DFT results

crystal; space group; system; theory; result
NiGaF6; R-3, no. 148; cadmium atom occupying a gallium lattice site (Cd_{Ga}), 1 out of 4; DFT-r2SCAN; "electronic density of states near the Fermi level (within about 0.4 eV) 0.180 states/eV per atom; spin polarisation near the Fermi level 44.40 %; net spin magnetisation per cell 4.426 Bohr magnetons; largest local magnetic moment (spin contribution) 2.130 Bohr magnetons"
K3ZrTa2O9; P-3m1, no. 164; neutral potassium vacancy defect (Vac_{K}) (site 2 of 2), 45 atoms per supercell; DFT-r2SCAN; electronic density of states near the Fermi level (within about 0.4 eV) 0.443 states/eV per atom
Nb3Rh; Pm-3n; Pd substituting for Nb, 1 in 24; r²SCAN-L; electronic density of states near the Fermi level (within about 0.4 eV) 0.914 states/eV per atom
BaLaAu2Zn2; P-3m1, no. 164; -; TM; electronic density of states near the Fermi level (within about 0.4 eV) 0.773 states/eV per atom
Zr3NbSi4C8; Pm, no. 6; -; DFT-r2SCAN; electronic density of states near the Fermi level (within about 0.4 eV) 0.216 states/eV per atom
Sc4SeS3; Cmmm, no. 65; neutral selenium vacancy defect (Vac_{Se}), 32 atoms per supercell; DFT-r2SCAN; electronic density of states near the Fermi level (within about 0.4 eV) 0.499 states/eV per atom
Mo2Al2B7C; P1, no. 1; pair in the middle configuration; SG4; electronic density of states near the Fermi level (within about 0.4 eV) 0.269 states/eV per atom
UCoGa5; P4/mmm, no. 123; nickel atom occupying a cobalt lattice site (Ni_{Co}), 1 out of 4; HSEsol; electronic density of states near the Fermi level (within about 0.4 eV) 0.438 states/eV per atom
purple plague (AuAl2); Fm-3m, no. 225; -; TM; electronic density of states near the Fermi level (within about 0.4 eV) 0.301 states/eV per atom
RuCu3Al8; Pm-3m; -; DFT-r2SCAN; electronic density of states near the Fermi level (within about 0.4 eV) 0.401 states/eV per atom
CaScCu2Ge2; P-3m1, no. 164; neutral copper antisite on the scandium site (Cu_{Sc}), 24 atoms per supercell; WC; electronic density of states near the Fermi level (within about 0.4 eV) 0.398 states/eV per atom
IrPt3Sb8; R-3, no. 148; neutral interstitial helium (He_{i}), 24 atoms per supercell; rMS-RPBEl; electronic density of states near the Fermi level (within about 0.4 eV) 0.362 states/eV per atom